First-principles data

We ran r²SCAN+rVV10 on O-deficient, Ca-doped monoclinic HfO2 (P21/c), 3.12% of cation sites holding Ca and 1.56% of O sites empty for charge neutrality (clamped to the polar phase's (001) plane at -2% biaxial strain, in its own lowest orientation, one quasi-random Hf31CaO63 cell) and found that its unit-cell angle β is 98.0 deg, its crystal volume per cation-sublattice site is 33.40 Å³ and its mean biaxial stress (tension positive) is -10.0 GPa.
When a slab model of the orthorhombic Pca21 HfO2 (101) surface (free-standing, 8 cation layers) (polar axis c, with 1 × (Cl⁻ added on the positive face and H⁺ added on the negative face) per 36 Å² cell) is calculated with one-shot HSE06 on r²SCAN+rVV10 orbitals and geometries (remark: not checked against measurements), the surface energy (mean of both faces, relative to the crystal and free HCl at 0 K) is 1.15 J/m^2, the excess energy over the bulk monoclinic (P21/c) polymorph and free HCl molecules at 0 K is 397.8 meV per cation, the bulk energy of the parent phase with respect to monoclinic P21/c bulk is 71.9 meV per cation and the total-energy change per pair of compensating surface charges, relative to the bare film, with HCl consumed (negative if favored) is -3.559 eV.
When the gas-phase reaction Hf(NMe2)(OH)3 → Hf(OH)3 + NMe2 is calculated with PBE0-D3(BJ) (remark: not checked against measurements), the bond dissociation enthalpy (BDE) at 298 K is 359.4 kJ mol⁻¹ and the molar reaction entropy Δ_rS_m at 298 K and 1 bar is 168 J/(mol K).
We ran harmonic transition-state theory on rev-vdW-DF2 on the decomposition of chemisorbed or physisorbed SiClN(CH3)2 to surface-bound SiN(CH3)2 and Cl on Ni/Si-terminated NiSi(111) (remark: this method missed its lab check on barriers) and found that its 300 °C reverse rate constant per site at unit coverages, log10(k/s⁻¹) is 4.2.
We ran HSE06 on r²SCAN geometries on an additional molybdenum atom in the amorphous La2O3 matrix (charge +2, Fermi level at mid-gap, mean over cells' lowest sites) (remark: not checked against measurements; a learned potential made the glass; charge or spin leaves the guest in some cells; the glass settled further in some cells; this method may prefer other sites) and found that its formation energy with μ_Mo set to the energy of an isolated Mo atom is -4.18 eV.
When gaseous SbFCl2 (name: dichlorofluoroantimony) is calculated with binary-encounter-Bethe (BEB) theory on Hartree-Fock orbitals with an ωB97M-V threshold (remark: not checked against measurements), the 12 eV total electron ionisation (EI) cross-section is 0.124 Å², the 15 eV total electron ionisation (EI) cross-section is 1.07 Å², the 20 eV total electron ionisation (EI) cross-section is 3.47 Å², the 30 eV total electron ionisation (EI) cross-section is 6.89 Å², the 50 eV total electron ionisation (EI) cross-section is 9.73 Å² and the 70 eV total electron ionisation (EI) cross-section is 10.4 Å².
When an isolated pair of neutral P and Ga atoms (lowest electronic state found, head-on collision, by centre-of-mass energy) is calculated with scalar-relativistic r²SCAN (remark: not checked against measurements), the turning-point distance for a collision energy of 1000 eV is 0.4842 Å and the turning-point distance for a collision energy of 3000 eV is 0.322 Å.
We ran optB88-vdW//rev-vdW-DF2 on the reaction Rh(acac)(CO)2* → Rh(CO)2* + acac* on Rh(111) precovered with 1.3 acac per nm² (1.57 nm² cell, acac: acetylacetonate) (remark: the same calculation in rev-vdW-DF2 missed its lab check on clean surfaces' barriers) and found that its intrinsic activation energy of the surface step, from the adsorbed reactant is 1.18 eV, its energy of the activated complex relative to the reactant in the gas phase is -2.12 eV and its TS energy shift, covered minus clean surface, gas-referenced is 0.17 eV.
When the gas-phase dissociative ionization e⁻ + SiCl2(NCO) → SiCl2⁺ + NCO + 2 e⁻ is calculated with r²SCAN-D4//ωB97X-D3(BJ) (remark: not checked against measurements), the thermodynamic energy threshold E_thr at 0 K is 12.69 eV.
We ran PBEsol ΔSCF on HSE06 geometries on a C atom (bonded to 3 Si at 1.88 Å; 0.0 Å from the defect's centre; 0.4 Å into the amorphous SiO2 from the interface at the Si face (0001) of 4H-SiC) at a C dangling bond (backed by three Si, a C adatom on the hollow site) (charge -1; 0.4 Å into the amorphous SiO2 from the interface at the Si face (0001) of 4H-SiC) in a stack of 4H-SiC/SiO2 heterostructure formed on the polar faces (model no. 4) (remark: atoms' shifts narrowly missed their lab check; one small model of the interface; includes this model's interface dipole) and found that its C 1s core-level shift (CLS) referenced to the average binding energy inside the 4H-SiC with the defect absent is -1.74 eV, its initial-state contribution to the C 1s core-level shift relative to the mean line position inside defect-free 4H-SiC is -1.23 eV and its C 1s final-state shift with respect to the mean line in the interior of pristine 4H-SiC is -0.51 eV.
We ran rev-vdW-DF2 on an ordered monolayer of the silanetriol C6H8O3Si (O-H* + R-Si(OH)3 → O-Si(OH)2R* + H2O, R = phenyl) on OH-terminated α-Al2O3(0001) with a bridging OH density of 15.3 nm⁻² (remark: not checked against measurements; the silanes aren't cross-linked; a small difference, which magnifies errors) and found that its ΔE per added molecule (3.41 → 5.11 molecules/nm², ΔE < 0 favorable) is 1.9 eV.
When *CHCHCHCHCC → *CCHCHCHCC + *H over Cu(111) is calculated with r²SCAN+rVV10//rev-vdW-DF2 (remark: the same calculation in rev-vdW-DF2 missed its lab check), the intrinsic activation energy of the surface step, from the adsorbed reactant is 0.84 eV.
When the first transition state in the aqueous cleavage of the Ge-O bond of Ge(OH)3-OSiH3 (a cluster model of SiGe's oxide) by H3PO4 (3 further explicit waters, etchant at 1 mol/L, associative path; at this point: Ge-O forms) is calculated with ωB97M-V/SMD//B3LYP-D4, the WBI of the Ge–O bond to the leaving group is 0.73, the IAO net charge q(Ge) of the central atom is 1.78 e, the leaving-oxygen IAO charge is -0.98 e and the Ge-O Wiberg bond order (forming bond) is 0.10.
We ran HSE06-D3(BJ)//r²SCAN+rVV10 on the etch step (*Ge)(*Si)GeCl2 + Cl2(g) → (*Si)GeCl3 + *GeCl (Cl2 breaking the Ge-Ge back bond; once the site has reacted with 1 Cl2) on Cl-covered Si0.5Ge0.5(100) surface (2×1, 1 Cl on each dimer atom) (at the Ge that starts bonded to Cl at 2.18, Cl at 2.27, Si at 2.44 and Ge at 2.52 Å, whose 2.52 Å bond breaks, 1.22 nm² cell) (remark: r2SCAN+rVV10 missed its lab check on barriers; a lower path may exist; includes the strain of a crowded layer; one random arrangement of the alloy) and found that its ΔE‡ relative to the adsorbed reactants is 0.57 eV, its transition-state energy relative to the separated reactants is 0.49 eV, its reverse activation barrier is 2.25 eV and its largest energy rise from any state to a later one on the reaction profile (overall barrier) is 0.57 eV.
We ran DFT (PBEsol) on a single zirconium atom adsorbed on the Si/Zr-terminated (111) face of ZrSi in the CrB structure (ideal cut, lowest-energy termination) (remark: the same calculation in r2SCAN missed its lab check on pure metals' adatoms; uses lower magnetic states in which it wasn't relaxed; the path runs obliquely to this direction) and found that its energy barrier to migration parallel to [1-10] is 0.93 eV, its diffusion activation energy Q = E_f + E_m along [1-10], stoichiometric crystal at 300 °C is 3.59 eV, its E_m (⊥ [1-10]) is 0.93 eV and its Arrhenius activation energy for diffusion (formation + migration) at right angles to [1-10], stoichiometric material at 300 °C is 3.59 eV.
When the gas-phase electron-impact dissociative ionization e + RuO3 → RuO2⁺ + O + 2e is calculated with B2GP-PLYP-D3(BJ)//ωB97X-D3(BJ) (remark: not checked against measurements), the thermodynamic energy threshold E_thr at 0 K is 14.89 eV.
When a Re-on-Al antisite in ReAl6 (space group Cmcm) (site of multiplicity 8 and symmetry 2..) is calculated with r²SCAN + dilute-defect thermodynamics (remark: not checked against measurements), the effective formation energy at 300 °C in the stoichiometric crystal is 2.48 eV, the effective defect formation energy E_f,eff from the local Arrhenius slope of concentration at 300 °C, off-stoichiometric with 0.2 at.% excess Al is 3.73 eV and the effective defect formation energy E_f,eff from the local Arrhenius slope of concentration at 300 °C, off-stoichiometric with 0.2 at.% excess Re is 0.54 eV.
We ran HSE06 hybrid DFT on an O vacancy (charge +1; the missing O was bonded to 2 In and 2 Zn; nearest metals Zn at 1.8 Å, In at 2.0 Å, Zn at 2.1 Å, In at 2.4 Å and Ga at 3.4 Å) in a-InGaZnO4 model prepared by cooling at 270 K/ps (remark: not checked against measurements; a learned potential made the glass; it may ionize in a larger cell) and found that its relative energy referenced to the average of the two adjacent charge states (if positive, not stable at any Fermi level) is 0.61 eV.
We ran optB88-vdW//r²SCAN+rVV10 on the reaction MoOF3* + H2 → MoHOF2* + HF on β-Si3N4(0001) with 6.0 OH and 6.0 NH per nm², carrying the product of O-H* + MoOF4 → O-MoOF3* + HF (1.50 nm² cell) (remark: not checked against measurements; the precursor's own reaction is doubtful; the slab has a lower form) and found that its transition-state energy relative to the adsorbed state is 1.61 eV, its transition-state energy relative to the separated reactants is 1.49 eV, its reaction energy with the products still adsorbed, referenced to the separated reactants is 0.86 eV, its overall reaction energy, separated reactants to separated products is 1.51 eV, its ΔE_rxn (separated reactants → separated products, surface annealed) is 1.45 eV and its E_des of the gaseous product is 0.65 eV.
We ran r2SCAN meta-GGA on B-site Al in cubic BN (neutral) and found that its separation between the aluminum atom and each of its 4 nearest nitrogen atoms is 1.75 Å and its force constant k of the Al–N stretch (4 nearest N atoms) is 22.4 eV/Å².
When an M-phase (P21/c) ZrO2 (011) film with 10 layers of metal ions and vacuum on both sides (bare) is calculated with r²SCAN+rVV10 (remark: not checked against measurements), the bond length averaged over cation layer 1 as counted from each of the two surfaces is 2.078 Å, the bond length averaged over cation layer 2 as counted from each of the two surfaces is 2.138 Å, the bond length averaged over cation layer 3 as counted from each of the two surfaces is 2.141 Å, the bond length averaged over cation layer 4 as counted from each of the two surfaces is 2.145 Å and the bond length averaged over cation layer 5 as counted from each of the two surfaces is 2.144 Å.
When the aqueous cleavage of the Ge-O bond of GeCl3-OGeH3 (a cluster model of GeO2) by H3PO4 (3 further explicit waters, etchant at 1 mol/L, associative path) is calculated with r²SCAN-D4/SMD//B3LYP-D4 (remark: this method missed its lab check), the G(reactant complex) − G(separated reactants) at 25 °C is 30.6 kJ mol⁻¹, the activation free energy from the separated reactants to the first transition state (Ge–O bond formation) at 25 °C is 38.8 kJ mol⁻¹, the free-energy difference at 25 °C (first intermediate, an adduct, minus separated reactants) is 19.9 kJ mol⁻¹, the G(TS2, 2 H transfers) − G(separated reactants) at 25 °C is 34.3 kJ mol⁻¹, the Gibbs free energy of the second intermediate (adduct) relative to the separated reactants at 25 °C is 41.7 kJ mol⁻¹ and the ΔG‡ for Ge-O bond cleavage via TS3 measured from the separated reactants at 25 °C is 54.6 kJ mol⁻¹.
When gaseous RuClBr3⁺ (doublet, cation of: tribromochlororuthenium) is calculated with ωB97X-D3(BJ), the charge on the Ru atom from Hirshfeld population analysis (HPA) is 0.53 e, the charge on the Cl atom from Hirshfeld population analysis (HPA) is 0.05 e, the Hirshfeld (stockholder) charge of each Br atom is 0.14 e, the spin population (Hirshfeld) of the ruthenium atom is 0.59, the spin population (Hirshfeld) of the chlorine atom is 0.09 and the integrated spin density on each Br atom (Hirshfeld partitioning) is 0.11.
We ran a collision-limit estimate on ωB97M(2)//PBE0-D3(BJ) on the gas-phase reaction Cu(acac)(NMe3) → Cu(acac) + NMe3 (acac: acetylacetonato) (remark: not checked against measurements) and found that its upper-bound log10 k(p→∞) at 200 °C, with k in s⁻¹ is 3.2, its upper-bound log10 k(p→∞) at 300 °C, with k in s⁻¹ is 5.8 and its upper-bound log10 k(p→∞) at 400 °C, with k in s⁻¹ is 7.7.
We ran r²SCAN+rVV10 on α-quartz SiO2(0001) with 9.7 geminal silanols per nm², after replacing 9.7 OH per nm² by Cl (1.44 nm² cell) (remark: a rebuilt layer, which a real surface needn't reach) and found that its mean Bader charge before modification of surface Si bonded to 2 Cl of the added atoms is 3.35 e, its post-modification mean Bader charge of surface Si bound to 2 added Cl is 3.22 e, its mean Si–O back-bond length before modification, for back bonds that stay intact, surface Si bonded to 2 of the added Cl is 1.619 Å and its mean Si–O back-bond length after modification, intact back bonds of surface Si bonded to 2 added Cl is 1.612 Å.
When a vacancy on the Ga sublattice in monoclinic Ga2O3 (charge 0, spin 1/2, on the Ga site with 4 O at a mean 1.84 Å, about C1 symmetry, nucleus: Ga with 6 O at 1.92 to 2.20 Å, 2.2 Å from the atom with the most spin) is calculated with PBEsol on HSE06 geometries (remark: this charge is never the stable one; the sign means little, as η is near 1), the ⁶⁹Ga quadrupole coupling constant is -18.0 MHz.
When substitutional defect N_Se in an unsupported 1T-PtSe2 sheet one monolayer thick is calculated with r²SCAN+rVV10 + SOC (remark: such values missed their lab check), the E(+/0) - E_VBM is -0.47 eV, the E_CBM - E(+/0) is 1.86 eV, the Fermi-level position of the +1/0 charge-state transition, with the vacuum level as zero is -6.22 eV, the E(0/−) - E_VBM is 1.39 eV, the E_CBM - E(0/−) is 0.00 eV and the Fermi-level position of the 0/-1 charge-state transition, with the vacuum level as zero is -4.36 eV.
When the gas-phase reaction Ti(MeCp)Et3 → Ti(MeCp)Et2 + Et is calculated with ωB97M(2)//PBE0-D3(BJ), the bond dissociation enthalpy (BDE) at 298 K is 219.8 kJ mol⁻¹.
When one He atom in a-Si4O5N2 (at one cell's bottleneck, in a ring of 8 Si, 3 N and 5 O atoms, centred 1.98 Å from the nearest atom of the undisturbed glass, closest contact He to O 2.21 Å) is calculated with transition-state theory on r²SCAN+rVV10 (remark: not checked against measurements; a learned potential made the glass; uncertain by an order of magnitude or more; a real film may be far more permeable), the common logarithm of that cell's permeation coefficient in mol/(m s Pa) for a dilute gas at 25 °C is -21.5, the common logarithm of that cell's permeation coefficient in mol/(m s Pa) for a dilute gas at 200 °C is -18.4, the common logarithm of that cell's permeation coefficient in mol/(m s Pa) for a dilute gas at 400 °C is -16.9 and the common logarithm of that cell's permeation coefficient in mol/(m s Pa) for a dilute gas at 900 °C is -15.3.
When a vacancy of Ti in rutile TiO2 (space group P42/mnm) (charge 0, spin 1, about C1 symmetry, nucleus: Ti with 6 O at 1.80 to 2.06 Å, 4.04 Å from the atom with the most spin) is calculated with r²SCAN on HSE06 geometries (remark: the state is in doubt; in a test radical the isotropic part was over 25% off the all-electron value), the isotropic HFCC of titanium-47 is -0.47 MHz and the ⁴⁷Ti anisotropic hyperfine coupling b (A∥ = a + 2b) is -0.12 MHz.
We ran CCSD(T)//ωB97X-D3(BJ) on the gas-phase dissociative electron attachment e⁻ + Os(OH)4 → Os(OH)3 + OH⁻ (remark: not checked against measurements; a ground state's spin is unsure) and found that its thermodynamic energy threshold E_thr at 0 K is 1.38 eV.
We ran transition-state theory on ωB97M-V//r²SCAN+rVV10 on the reaction O-H* + Hf(NMe2)4 → O-Hf(NMe2)3* + HNMe2 (Hf(NMe2)4 = tetrakis(dimethylamido)hafnium) on amorphous Ta2O5 with 4.7 OH per nm² (1.27 nm² cell, gas at 10 Pa) (remark: not checked against measurements; an upper limit; one patch of a glass that a learned potential made; the slab has a lower form; with estimated vibrations) and found that its Arrhenius-form activation energy for release of the gaseous product from the surface at 250 °C is 0.60 eV and its 250 °C desorption rate constant of the gaseous product, as log10(k/s⁻¹) is 12.5.